Computed values

We ran r2SCAN on Y<sub>3</sub>Lu<sub>5</sub>O<sub>4</sub> (C2) and found that its average distance from the Lu site to its 3 nearest neighbors is 2.361 angstrom.